Computed values

| compound | space group | case | measured | theory | remark | result |
|---|---|---|---|---|---|---|
| matlockite-type CaHCl | - | - | - | r2SCAN | - | phonon free energy F_ph(50 K) 79 meV atom⁻¹; phonon free energy F_ph(100 K) 77 meV atom⁻¹; phonon free energy F_ph(200 K) 66 meV atom⁻¹; phonon free energy F_ph(298 K) 46 meV atom⁻¹; phonon free energy F_ph(600 K) -46 meV atom⁻¹; phonon free energy F_ph(1000 K) -221 meV atom⁻¹ |
| Fe2Pt2O7 | Fd-3m, no. 227 | evaluated at temperature T = 300 K | - | r2SCAN+U | - | median mean free path Λ of thermal energy carriers 66 nm; median v_g of heat-carrying phonons 3.7 km/s; median lifetime of heat-carrying phonons 19 ps |
| BiGaTeO6 | P312, no. 149 | free carriers (electrons) | - | HSE06 + SOC | - | thermoelectric power (TEP) at 600 K with doping of 1e+18 per cubic centimetre -556 μV/K; thermoelectric power (TEP) at 600 K with doping of 1e+19 per cubic centimetre -360 μV/K; thermoelectric power (TEP) at 600 K with doping of 1e+20 per cubic centimetre -184 μV/K; thermoelectric power (TEP) at 600 K with doping of 1e+21 per cubic centimetre -66 μV/K |
| Sr3TeSe2 | Immm, no. 71 | free carriers (electrons) | - | HSE06 + SOC | - | thermoelectric power (TEP) at 900 K with doping of 1e+18 per cubic centimetre -626 μV/K; thermoelectric power (TEP) at 900 K with doping of 1e+19 per cubic centimetre -428 μV/K; thermoelectric power (TEP) at 900 K with doping of 1e+20 per cubic centimetre -235 μV/K; thermoelectric power (TEP) at 900 K with doping of 1e+21 per cubic centimetre -82 μV/K |
| NiTi4S8 | C2/m, no. 12 | - | - | r2SCAN | without LO-TO splitting | highest phonon wavenumber at q = 0 (without LO–TO splitting) 398 cm⁻¹ |
| SrVO3 | I4/mcm | - | - | r2SCAN+U | - | Sr phonon band center 131 cm⁻¹; V phonon band center 305 cm⁻¹; O phonon band center 389 cm⁻¹ |
| PrMn2Si2 | I4/mmm, no. 139 | - | - | r2SCAN | - | pressure shift rate of the highest-frequency vibrational mode 6.2 cm-1/GPa; γ_i of the highest-frequency mode 1.63; γ_min for phonon modes with ω ≥ 50 cm-1 1.1; bulk modulus B 90 GPa |
| Ti2Si | I4/mcm | - | - | r2SCAN | - | ω_p 3.1 eV; root mean square electron velocity on the Fermi surface 0.37 ×10⁶ m/s; Fermi-level density of states g(E_F) summed over spin 0.42 per eV per atom; dimensionless electron–phonon coupling (EPC) strength λ 0.23; transport EPC parameter 0.25; λ_tr-weighted median phonon energy 25 meV |
| CuScTe2 | R3m | - | - | r2SCAN+rVV10 | - | rms atomic displacement of copper per Cartesian direction at 0 K 0.050 angstrom; rms atomic displacement of scandium per Cartesian direction at 0 K 0.050 angstrom; rms atomic displacement of tellurium per Cartesian direction at 0 K 0.039 angstrom |
| Sc2SiO4(CO3) | P-1 | holes | - | r2SCAN + SOC | The holes are so heavy that they may hop rather than move in bands, which the calculation assumes | thermoelectric power (TEP) at 300 K with doping of 1e+18 per cubic centimetre 735 μV/K; thermoelectric power (TEP) at 300 K with doping of 1e+19 per cubic centimetre 537 μV/K; thermoelectric power (TEP) at 300 K with doping of 1e+20 per cubic centimetre 340 μV/K; thermoelectric power (TEP) at 300 K with doping of 1e+21 per cubic centimetre 152 μV/K |
| FeGeSbO6 | P-31c, no. 163 | - | - | HSE06 | - | high-frequency dielectric constant 4.50; refractive index 2.12; refractive index anisotropy (Δn) 0.057; normal-incidence reflectance below the band gap 0.129; α_e 12.1 Å³ per formula unit |
| pyrochlore FeF3 | - | - | FeF3 (D0_12, R-3c): density 3.52 g/cm³ | r2SCAN+U | - | E_hull 31 meV atom⁻¹; theoretical density 2.69 g/cc |
| BiIn2TaO8 | Cmmm, no. 65 | evaluated at temperature T = 600 K | - | r2SCAN | - | lattice thermal conductivity κ_L of an individual 100 nm crystallite along the a axis 4.3 W/m·K; lattice thermal conductivity along the b axis within a single 100 nm grain 3.1 W/m·K; c-axis lattice thermal conductivity of a single 100 nm grain 5.6 W/m·K |
| AgInTeS4 | Imma, no. 74 | free carriers (electrons) | - | HSE06 + SOC | - | peak τ-scaled power factor σS²/τ at 300 K 5.2 ×10¹⁰ W/(m K² s); peak τ-scaled power factor σS²/τ at 600 K 15 ×10¹⁰ W/(m K² s); peak τ-scaled power factor σS²/τ at 900 K 25 ×10¹⁰ W/(m K² s) |
| In2SiS3 | P-1, no. 2 | - | - | r2SCAN+rVV10 | - | E_hull 90 meV atom⁻¹; cohesive energy 3.79 eV per atom; theoretical density 3.91 g/cc |
| MnCr2S4 | C2/m, no. 12 | evaluated at temperature T = 300 K | - | r2SCAN | - | lattice thermal conductivity along the a axis 4.1 W/m·K; lattice contribution to the b-axis thermal conductivity 8.7 W/m·K; κ_L along c 5.3 W/m·K |
| N2TeSe2 | C2/m | - | - | r2SCAN+rVV10 and r2SCAN | - | wavenumber ν̃ of the most intense IR line 77 cm⁻¹; band strength A of the most intense IR absorption 1024 km/mol; total integrated IR intensity 2293 km/mol; maximum polar-mode LO frequency ω_LO 229 cm⁻¹ |
| BaS3 | P2_12_12, no. 18 | - | - | r2SCAN and r2SCAN+rVV10 | - | high-frequency dielectric constant 5.59; lattice contribution to the permittivity ε_latt 5.91; refractive index 2.36; refractive index anisotropy (Δn) 0.491; normal-incidence reflectance below the band gap 0.164; α_e 15.3 Å³ per formula unit |
| La5Ta2O12 | C2/m, no. 12 | - | - | r2SCAN | - | per cent change in a-axis length for a unit-cell volume change of 1 per cent 0.28; relative change in lattice constant b (%) for a volume expansion of 1% 0.34; Δc/c_0 in percent at a ΔV/V_0 of 1% 0.39 |
| Bi2Ta3S6 | P6_3/mcm, no. 193 | - | - | r2SCAN | - | √⟨u_c²⟩ of Bi at 298 K 0.099 angstrom; u_rms,⊥c(Bi, 298 K) 0.118 angstrom; √⟨u_c²⟩ of Ta at 298 K 0.069 angstrom; u_rms,⊥c(Ta, 298 K) 0.067 angstrom; √⟨u_c²⟩ of S at 298 K 0.075 angstrom; u_rms,⊥c(S, 298 K) 0.076 angstrom |
| Gd3(BO3)S3 | P-1, no. 2 | - | - | r2SCAN and PBEsol | - | high-frequency dielectric constant 6.49; lattice contribution to the permittivity ε_latt 10.2; refractive index 2.55; refractive index anisotropy (Δn) 0.088; normal-incidence reflectance below the band gap 0.190; α_e 26.2 Å³ per formula unit |
| SrMgNiH4 | P2_13, no. 198 | - | - | r2SCAN | signs depend on the cell's orientation | NLO coefficient d14 16.6 pm/V |
| CaRh2B2 | Fddd | at 300 K | - | r2SCAN | - | median mean free path Λ of thermal energy carriers 49 nm; median v_g of heat-carrying phonons 3.0 km/s; median lifetime of heat-carrying phonons 16 ps |
| Ba2TiSe2S2 | I4/mmm | holes | - | r2SCAN + SOC | The undoped crystal's own electrons and holes change the coefficient by 10 μV/K or more up to 10²⁰ per cm³ at 300 K, up to 10²⁰ at 600 K and up to 10²¹ at 900 K, and the second set's often at heavier doping and lower temperature too. Those values, of which some even have their sign reversed, hang on the gap, and on giving electrons and holes the same relaxation time. r2SCAN can close a real gap. HSE06 gives these bands a gap of 0.36 eV | thermoelectric power (TEP) at 900 K with doping of 1e+18 per cubic centimetre -37 μV/K; thermoelectric power (TEP) at 900 K with doping of 1e+19 per cubic centimetre -32 μV/K; thermoelectric power (TEP) at 900 K with doping of 1e+20 per cubic centimetre 19 μV/K; thermoelectric power (TEP) at 900 K with doping of 1e+21 per cubic centimetre 146 μV/K |